Simulation summary

r²SCAN+rVV10 predicts that the Ca-Y-Bi compound CaY4Bi5 [#71] has a plasma frequency of 2.59 eV, a rms Fermi velocity of 5.78 ×10⁵ m/s, a resistivity times mean free path of 44.6 ×10⁻¹⁶ Ω m², a lowest plasma frequency of 2.09 eV, a highest plasma frequency of 2.84 eV and a resistivity times mean free path along best axis of 38.1 ×10⁻¹⁶ Ω m².
r²SCAN predicts that Ba4Zn4N [I4/mmm] has a states at the Fermi level per eV per atom of its element (Ba 5d) of 1.02, a states at the Fermi level per eV per atom of its element (Zn 3d) of 0.007 and a states at the Fermi level per eV per atom of its element (N 2p) of 0.18.
r²SCAN+U+rVV10 shifted to the HSE06 gap gives rubidium lead vanadium bromide (RbPbVBr6) [#5] a refractive index at long wavelengths of 1.93, an electronic permittivity of 3.71, a refractive index at 589 nm of 2.14, a birefringence at long wavelengths of 0.106, a birefringence at 589 nm of 0.315 and an onset of direct absorption at 1 per μm of 2.15 eV.
r²SCAN+rVV10 gives cobalt palladium tantalum selenide (Co2PdTa4Se12) [#12] a volume of 21.4 Å³/atom.